First-principles data

With PET-OMat-S (machine-learned potential), we obtain for half-Heusler VRuSb a formation energy of -0.2 eV per atom. With GGA-PBEsol, we obtain for SrLiBi (space group P6₃/mmc, no. 194) a bulk modulus of 32 GPa. With r2SCAN+D3(BJ), we obtain for InAl₃Sb₄ (space group P3m1, no. 156) (biaxial ε_∥ = +2%, (112̄0) plane) an energy relative to the unstrained cell of 8.391 meV/atom and a mean in-plane stress, positive in tension of 2.144 GPa. Calculations on NbPd₂ (space group C2/m, no. 12) with AM05 yield a theoretical band gap of 0.0 eV. Calculations on LaCuO₃ (space group R3̄c, no. 167) with r²SCAN yield a formation energy of -2.2 eV per atom. Calculations on CoNi₂ (space group I4/mmm, no. 139) (biaxial ε_∥ = -0.5%, (001) plane) with GGA-PBEsol yield a density of states within about 0.2 eV of the Fermi level of 0.975 states/eV per atom, a mean Fermi velocity of 3.449 10⁵ m/s, a spin polarisation near the Fermi level of -68.49 %, a largest spin moment on one atom of 1.729 μB, an energy relative to the unstrained cell of 0.498 meV/atom and a mean in-plane stress, positive in tension of -1.718 GPa. With GGA-PBEsol, we obtain for WO₃ (space group P4̄2₁m, no. 113) (biaxial ε_∥ = -0.75%, (100) plane) (remark: without LO-TO splitting) a highest zone-center phonon frequency of 1035 cm⁻¹. Calculations on ZnLaPt (space group P4/nmm, no. 129) with GGA-PBEsol yield a density of states within about 0.2 eV of the Fermi level of 0.615 states/eV per atom, a Drude plasma energy (mean over directions) of 4.532 eV, a Drude plasma energy (in the basal plane) of 5.192 eV, a Drude plasma energy (along c) of 2.773 eV, a resistivity times mean free path, ρλ (mean over directions) of 13.17 10⁻¹⁶ Ω m² and a resistivity times mean free path, ρλ (in the basal plane) of 10.14 10⁻¹⁶ Ω m². Calculations on HfAg5 (space group P4/mmm) with HSE yield a density of states within about 0.4 eV of the Fermi level of 0.449 states/eV per atom. With PET-OMAD-S (machine-learned potential), we obtain for LuCuGe (space group P6₃mc, no. 186) a bulk modulus of 98 GPa. Calculations on B₂PAs (space group Pmc2₁, no. 26) with GGA-PBEsol (remark: doubtful) yield a static dielectric constant of 10. Calculations on RbNaH₂I₄ (space group I222, no. 23) with MACE-MPA-0 (machine-learned potential) yield a lowest optical phonon at the zone centre (negative if imaginary) of 28.75 cm⁻¹.